First-principles data

In$_2$Al$_8$N$_8$SbAs in P$\bar{4}$ by mBEEF (remark: doubtful: it includes the strain energy of another functional's geometry) => energy relative to the composition-weighted average of InAl$_4$N$_4$As and InAl$_4$N$_4$Sb in their I$\bar{4}$ forms 6.185 meV per atom